| Compound | Symmetry | Method | Magnetic moment [μB/atom] |
|---|---|---|---|
| LuThTaO6 | P-1 | r2SCAN | 0.0 |
| Ca2CrMoO6 | P21/c | r2SCAN | 0.2 |